First-principles data

Crystal & Space group & Case & Method & Calculated band gap [eV] \\
\hline
Mn8Os2SiGe & C2/m & - & HSE06 & 0.0 \\
(10-10) Y$_{3}$CoAl$_{3}$Sn$_{2}$ surface & P-62m, No. 189 & film 18.6 angstroms in thickness & HSE06 & 0.0 \\